clean Ru(0001) surface, reaction Hf(NMe2)4 → C8H23HfN4* + H* (by C-H scission; Hf(NMe2)4 = tetrakis(dimethylamido)hafnium) at a full inhibitor layer of trimethoxy(propyl)silane (bound by Si(nPr)(OMe)3 → SiC6H15O3* + ½ H2; 1.9 per nm²), less one molecule per cell,, 1.57 nm² cell by r2SCAN+rVV10 (remark: an unconfirmed saddle) => Bader charge of the reacting Ru atom at the transition state 0.07 e, Bader charge of the reacting C atom at the transition state 0.23 e, Bader charge of the reacting H atom at the transition state -0.02 e